| Crystal | Space group | System | Theory | Remark | Result | measured |
|---|---|---|---|---|---|---|
| tetragonal LaRuIn₅ | P4/mmm | - | GGA-PBEsol | - | lowest optical phonon frequency at Γ (imaginary shown as negative) 66.07 cm^-1; phonon-limited basal-plane resistivity at room temperature 16.15 uOhm cm; phonon-limited resistivity along the c axis at room temperature 18.71 uOhm cm; electron-phonon coupling constant λ 0.271; mean free path of electrons at room temperature 10.45 nm | - |
| tetragonal PbO | - | uniaxially strained by +1.6% along [100] | rVV10 | - | lowest optical phonon frequency at Γ (imaginary shown as negative) 80.98 cm^-1 | - |
| tetragonal Cd₂Zn₃Te₅ | I4̄m2 | with the lattice vectors of Mg₂Zn₃Te₅ | MACE-MPA-0 (machine-learned potential) | - | lowest optical phonon frequency at Γ (imaginary shown as negative) 29.40 cm^-1 | - |
| rhombohedral CsClF₆ | R3̄ | - | PBEsol+D3(BJ) | - | lowest optical phonon frequency at Γ (imaginary shown as negative) 65.07 cm^-1 | - |
| monoclinic Ag₂SiO₃ | P2₁/c | - | GGA-PBEsol | - | lowest optical phonon frequency at Γ (imaginary shown as negative) 33.16 cm^-1 | - |
| orthorhombic Hf₂NiSi₂ | Immm | - | r²SCAN | - | lowest optical phonon frequency at Γ (imaginary shown as negative) 131.5 cm^-1 | - |
| rhombohedral Pb₃Ge₄ | R3̄m | - | r²SCAN | - | lowest optical phonon frequency at Γ (imaginary shown as negative) 18.20 cm^-1 | - |
| tetragonal W₃TiCN₃ | P4mm | - | PET-OMAD-S (machine-learned potential) | - | lowest optical phonon frequency at Γ (imaginary shown as negative) 66.12 cm^-1 | - |
| rhombohedral perovskite CsGeBr₃ | - | - | r²SCAN | - | lowest optical phonon frequency at Γ (imaginary shown as negative) 29.60 cm^-1 | - |
| rhombohedral Ti₂SnN | R3̄m | - | HISS | - | lowest optical phonon frequency at Γ (imaginary shown as negative) 103.9 cm^-1 | - |
| orthorhombic Cu₂SnTe₃ | Imm2 | pressurized to 4.5 GPa | r²SCAN | - | lowest optical phonon frequency at Γ (imaginary shown as negative) 41.63 cm^-1 | - |
| monoclinic Th₃Te₃H₃IBr₂ | Cm | with the lattice vectors of Th₃Se₃H₃IBr₂ | r2SCAN+D3(BJ) | - | lowest optical phonon frequency at Γ (imaginary shown as negative) 57.54 cm^-1 | - |
| PtBiTe | Pmn21 | on the lattice of PtSbTe | MACE-MPA-0 (machine-learned potential) | - | lowest optical phonon frequency at Γ (imaginary shown as negative) 41.28 cm^-1 | - |
| Cu5Ag3 | Amm2 | - | EAM (force field) | - | lowest optical phonon frequency at Γ (imaginary shown as negative) 49.62 cm^-1 | - |
| tetragonal CuHg₂GaSe₄ | I4̄ | - | SevenNet-0 (machine-learned potential) | - | lowest optical phonon frequency at Γ (imaginary shown as negative) 29.21 cm^-1 | - |
| monoclinic Ba₃Sr₂SnS₆ | C2 | - | MACE-MPA-0 (machine-learned potential) | - | lowest optical phonon frequency at Γ (imaginary shown as negative) 39.92 cm^-1 | - |
| monoclinic Hf₂SSeTe₂ | Pm | - | rVV10 | - | lowest optical phonon frequency at Γ (imaginary shown as negative) 52.08 cm^-1 | - |
| orthorhombic Ti₂VAlN₂ | Imm2 | - | GGA-PBEsol | - | lowest optical phonon frequency at Γ (imaginary shown as negative) 183.8 cm^-1 | - |
| rhombohedral Be₂Zn₃Se₄Te | R3m | - | HSE | - | lowest optical phonon frequency at Γ (imaginary shown as negative) 41.03 cm^-1 | - |
| tetragonal TiV₄Mo₃ | P4/mmm | - | PET-OMat-S (machine-learned potential) | - | lowest optical phonon frequency at Γ (imaginary shown as negative) 127.0 cm^-1 | - |
| trigonal Mg₃Hg₃Se₅Te | P3m1 | - | PET-OMAD-S (machine-learned potential) | - | lowest optical phonon frequency at Γ (imaginary shown as negative) 14.19 cm^-1 | - |
| Al2TaC3 | P-3m1 | -2% biaxial strain in the (10-10) plane | GGA-PBEsol | - | lowest optical phonon frequency at Γ (imaginary shown as negative) 93.26 cm^-1 | - |
| rhombohedral Sc₂TeS | R3̄m | - | HSE | - | lowest optical phonon frequency at Γ (imaginary shown as negative) 130.1 cm^-1 | - |
| rhombohedral CdSn₂As₂ | R3̄m | - | DFT-LDA | - | lowest optical phonon frequency at Γ (imaginary shown as negative) 63.83 cm^-1 | - |
| anhydrite (CaSO4) | Cmcm | -1.6% uniaxial strain along [100] | r²SCAN | - | lowest optical phonon frequency at Γ (imaginary shown as negative) 62.57 cm^-1; directionally averaged lattice thermal conductivity κL at room temperature 5.991 W m-1 K-1; mean phonon thermal conductivity κph at room temperature, excluding phonon-isotope scattering 6.036 W m-1 K-1 | unstrained CaSO4 (anhydrite, Cmcm): thermal conductivity 4.8 W/(m K) (approximate value for the rock-forming mineral) |
| tetragonal Sc₂PdAu₃ | P4mm | - | r²SCAN | - | lowest optical phonon frequency at Γ (imaginary shown as negative) 66.02 cm^-1 | - |
| ScGa2AlN4 | Cmmm | +3% biaxial strain in the (010) plane | r²SCAN | doubtful: two programs disagree under PBEsol | lowest optical phonon frequency at Γ (imaginary shown as negative) 111.7 cm^-1 | - |
| monoclinic BiTeS₂ | C2 | - | DFT-LDA | - | lowest optical phonon frequency at Γ (imaginary shown as negative) 33.24 cm^-1 | - |
| Sc2TiN3 | Immm | - | PET-OMAD-S (machine-learned potential) | - | lowest optical phonon frequency at Γ (imaginary shown as negative) 239.8 cm^-1 | - |
| rock-salt GaN | - | (110)-plane biaxial strain: +4.5% | PET-OMat-S (machine-learned potential) | - | lowest optical phonon frequency at Γ (imaginary shown as negative) -172.2 cm^-1 | - |
| cubic Ca₂AgIn | Fm3̄m | - | SevenNet-0 (machine-learned potential) | - | lowest optical phonon frequency at Γ (imaginary shown as negative) 52.34 cm^-1 | - |
| trigonal GeTe₂ | P3̄m1 | - | DFT-LDA | - | lowest optical phonon frequency at Γ (imaginary shown as negative) 111.5 cm^-1 | - |